First-principles data

crystal & case & method & average QTAIM atomic charge of Gd [e] & average QTAIM atomic charge of Hf [e] & average QTAIM atomic charge of O [e] \\
\hline
antipolar orthorhombic (Pbca) HfO2 with Gd on 12.5% of the cation sites and compensating vacancies on 3.12% of the O sites & clamped to the polar phase's (001) plane at +2% biaxial strain, in its own lowest orientation, one quasi-random Hf28Gd4O62 cell & r2SCAN+rVV10 & 2.21 & 2.72 & -1.37 \\